First-principles data

At the LAK on r2SCAN geometries level, a Ga atom (bonded to 4 O at 1.83 to 1.88 Å) (the higher in coupling of 2 such) in In-Ga-Zn oxide (amorphous, 2:2:1 metal atomic ratio) (defect-free quenched configuration #1) (remark: such values missed their lab check; a learned potential made the glass) shows a NQCC C_Q for Ga-71 of -11.9 MHz.
At the HSE06 on r2SCAN geometries level, a Ga atom (neighbours O at 1.88, 1.89, 1.95, 1.99 and 2.09 Å; nearest metal Zn at 3.08 Å; 2.48 Å from the defect) at interstitial H (charge +1; as a hydroxyl; nearest metals Ga at 2.4 Å, Ga at 2.5 Å, Zn at 2.7 Å, Ga at 3.0 Å and Ga at 3.1 Å) in InGaZnO4 with an amorphous structure (remark: such values missed their lab check; a learned potential made the glass) shows a NQCC C_Q for Ga-71 of -18.5 MHz and an electric field gradient asymmetry parameter of 0.56.
At the r2SCAN meta-GGA level, a Ga atom (neighbours O at 1.88, 1.88, 1.95 and 2.02 Å; H at 1.71 Å; nearest metal In at 3.01 Å; 1.71 Å from the defect) at an O vacancy holding one H (charge +1; as H on metal; the missing O was bonded to 1 In and 2 Ga; nearest metals Ga at 1.8 Å, In at 2.1 Å, Ga at 2.8 Å, Ga at 3.2 Å and Ga at 3.2 Å) in In-Ga-Zn oxide (amorphous, 1:3:2 metal atomic ratio) (remark: such values missed their lab check; a learned potential made the glass) shows a NQCC C_Q for Ga-71 of 25.1 MHz and an electric field gradient asymmetry parameter of 0.31.
According to r2SCAN with semicore states, a Ga atom (bonded to 4 O at 1.82 to 1.89 Å) in In-Ga-Zn oxide (amorphous, 1:1:2 metal atomic ratio) (defect-free quenched configuration #2) (remark: such values missed their lab check; a learned potential made the glass) has a NQCC C_Q for Ga-71 of -13.7 MHz.